First-principles data

## α-cristobalite SiO2(101) with 4.9 single silanols per nm², Hf atom (in C12H29HfN3; bonded to 3 N, and to 2 O of the surface) of the adsorbed product of the step O-Hf(NEt2)3* + H → O-Hf(NEt2)2(NEtCHMe)* + H2 (earlier: Hf(NEt2)4 binds at O-H and loses NEt2 as HNEt2), coverage 0.61 per nm²
PBEsol ΔSCF on r²SCAN+rVV10 geometries results
remark: its lab check passed, but had no case like this; its calibration, in a metal, may not carry over; the product may have lower forms; less sure for a transition metal in a compound
core-level Hf 4f7/2 binding energy (from the vacuum level of the adsorbate-free surface, calibrated to one measured line): 20.51 eV